{"formula": "AlInO3", "sg": "R32", "xc": "r²SCAN", "shear modulus (VRH average) [GPa]": 96.57, "aggregate Young's modulus Y (VRH) [GPa]": 251.6, "elastic tensor component C11 [GPa]": 376.1, "elastic tensor component C12 [GPa]": 178.7, "elastic tensor component C13 [GPa]": 125.9, "elastic tensor component C33 [GPa]": 318.0}
{"formula": "CaTiO2Te", "sg": "P3m1", "case": "(11-20) surface, 5.5 Å film", "xc": "GGA-PBEsol", "conduction band minimum below the vacuum level [eV]": 3.6}